DFT results

Co2Ti2SiGe (space group P-6m2)
functional: DFT-PBEsol
density of states within about 0.2 eV of the Fermi energy: 1.240 states/eV per atom
electron spin polarization in an energy window around EF: -52.12 %
highest spin moment of any atom: 1.079 μB

C1 O6 Si1 Sn1 (space group #3)
functional: DFT-PBE
average Sn-site bond length (4 nearest neighbors): 1.981 angstrom

MgCd₂SnO₄ (magnesium cadmium tin oxide) (space group #38), uniaxial strain ∥ [010]: +1%
functional: MACE-MPA-0+D3(BJ) (machine-learned potential)
remark: doubtful: it relaxed to a cell whose proportions differ from the given one's by over 8%
volume: 14.7 Å³/atom

Sc₂LuAlO₆ (scandium lutetium aluminum oxide) (space group #146)
functional: SevenNet-l3i5 (machine-learned potential)
formation energy per atom: -3.39 eV per atom